Simulation summary

KNa2FeF6 (Fm-3m) by r2SCAN+U (remark: the magnetic order is undecided) -> magnetic moment 0.00 μ_B/atom